Calculations on a shorted FeCAP made of (001)-oriented Pca21 Hf₀.₅Zr₀.₅O₂ and (111)-oriented, nitrogen-terminated TaN electrodes (8 cation planes thick, ordered alloy, rock-salt TaN strained to fit the film, abrupt single-domain model, polarization counted from cubic fluorite, polarity named as it started, at the interface that the polarization points toward) with r2SCAN+rVV10 (remark: not checked against measurements; the film didn't stay uniform, so its phase and any polarization are only the starting ones; an electrode reconstructed; the film reconstructed here) yield an areal density of contacts between hafnium in the film and tantalum in the electrode of 10.1 per nm², a min. contact length (film Hf to electrode Ta) of 3.13 Å and a mean contact distance between the film's hafnium and the electrode's tantalum atoms of 3.40 Å.

With r2SCAN+rVV10, we obtain for a shorted FeCAP made of (001)-oriented Pca21 HfO₂ and (111)-oriented, carbon-terminated TaC electrodes (8 cation planes thick, rock-salt TaC strained to fit the film, single domain, polarization counted from cubic fluorite, at the interface that the polarization points toward) (remark: not checked against measurements; an electrode reconstructed; an interface reacted; the film reconstructed here) an areal density of contacts between hafnium in the film and tantalum in the electrode of 16.6 per nm², a min. contact length (film Hf to electrode Ta) of 2.98 Å and a mean contact distance between the film's hafnium and the electrode's tantalum atoms of 3.61 Å.